N adsorbed on clean Rh(111), coverage 16.1 nm⁻², 0.75 nm² slab cell | r²SCAN+rVV10 (remark: a rebuilt layer, which a real surface needn't reach; from a provisional projection; r2SCAN+rVV10's magnetism here may be an artefact) | avg. ICOHP (Rh–Rh back bonds, intact), before modification, surface Rh binding 1 added N -1.20 eV | mean ICOHP of remaining rhodium–rhodium back bonds after the modification at surface Rh attached to 1 added N -1.03 eV